First-principles data

crystal	symmetry	system	theory	remark	result
La3PAs2	Immm	(100) surface, 8.6 Å film	WC	-	computed minimum direct band gap 0.190 eV
ordered CdS0.375Se0.625	P3m1	neutral Cd vacancy defect (site 1 of 8), relative to the pure elements, supercell of 48 atoms	r2SCAN+D3(BJ)-ATM	doubtful: it includes the strain energy of another functional's geometry	defect formation energy 4.42 eV
Cu12NiPt3	Im-3m	-	LDA	doubtful: it includes the strain energy of another functional's geometry	ΔE_mix vs. Pm-3m PtCu3 and Pm-3m NiCu3 8.806 meV per atom
AgLa2Pd4Sb3	P-4m2	-	HISS	-	DOS within ~0.4 eV of E_F 0.278 states/eV per atom
AgMg3Y3Zn2	P31m	-	r2SCAN	-	unit cell dimension a 7.541 Å; c 4.184 Å
As4Rh4SeTe3	R3	-	HSE06	-	mean atomic volume 19.0 Å³ per atom
Cl6Cu2Sn	R3	freestanding sheet, 1L	r2SCAN+rVV10	-	ionisation energy 6.04 eV
Hf12In3Mg	P4/mmm	-	PET-OMAD-S (machine-learned potential)	-	elastic constant C44 62.53 GPa; VRH Poisson's ratio 0.310